Calculated properties

Task: estimate the RPBE ΔSCF on r2SCAN+rVV10 geometries result for a surface Co atom (bonded to 7 Si, and to Zr of the adsorbate; 0.6 Å below the adsorbate-free surface's top heavy atom; one of 3 alike) beside intact adsorbed Zr(NEtMe)4 on CoSi2(111) (bare, Si-Co-Si termination) (coverage 0.91 per nm²) (remark: its lab check passed, but had no case like this).
Answer: core-level Co 2p3/2 binding-energy shift (relative to the substrate's own line) -0.16 eV

Q: What does RPBE ΔSCF on r2SCAN+rVV10 geometries give for a surface Co atom (bonded to 9 Co, and to Cl and Mo of the adsorbate; 0.1 Å above the adsorbate-free surface's top heavy atom) beside reacted MoO2Cl2 (split into ClMoO2 (on Co) and Cl (on Co)) on bare Co(0001) (coverage 1.19 per nm²) (remark: its lab check passed, but had no case like this; other products may be lower; about the mean of a spin-split line)?
A: The core-level Co 2p3/2 binding-energy shift (relative to the substrate's own line) is -0.18 eV.